Calculated properties

r²SCAN+rVV10 gives PtCuSn$_2$ in P$\bar{3}$m1 a compression modulus of 116 GPa.
HSE06 hybrid DFT gives LaMg2ZnP3 in P63/mmc a theoretical minimum direct band gap of 2.01 eV and a theoretical E$_g$^SOC of 1.07 eV.
r²SCANh gives Zn$_{16}$AsSe$_{15}$ in Cm a crystallographic density D$_x$ of 5.27 g/cc and a signed distance to the hull of all other phases (positive above) of 44 meV atom⁻¹.
r²SCAN+rVV10 predicts that Zn2AuAlS4 in I-42m has an elongation ratio of the Wulff shape of 1.09, a degree of flatness of the equilibrium particle shape of 1, a proportion of the equilibrium particle surface occupied by the dominant facet type of 50 %, a Wulff-shape surface energy Σγ_hkl A$_{hkl}$/ΣA_hkl of 0.57 J/m^2, an E$_{form}$ (5 nm NP) of -0.748 eV per atom and a sphericity (Wulff construction) of 0.93.
r²SCAN+rVV10 gives KLaGeSe$_4$ in P2$_1$ a net magnetic moment μ of 0.00 μB per atom.
r²SCAN+U predicts that LiInCr4S8 in F-43m has an elastic shear modulus of 35 GPa and a Young's modulus of 91 GPa.
r2SCAN meta-GGA gives CaGe3 in I4/mmm an elastic shear modulus of 35 GPa and a Young's modulus of 86 GPa.
rev-vdW-DF2 predicts that the (100) surface of TaSe3 in P21/m has a workfunction of 5.57 eV.
G0W0@r²SCAN predicts that spinel magnesium indium sulfide has a theoretical E$_g$,dir − E$_g$ (G0W0, no excitonic effects) of 0.00 eV.
HSE06 hybrid DFT predicts that IrWSb$_4$C$_6$O$_6$F$_{26}$ in P1 has a theoretical minimum direct band gap of 1.96 eV.
r2SCAN meta-GGA gives Ca$_2$ZrO$_4$ in Pbam a heat of formation of -3.49 eV per atom.
r2SCAN meta-GGA gives Y$_6$ZnGe$_2$S$_{14}$ in P3 a volume of 21.2 A^3/atom.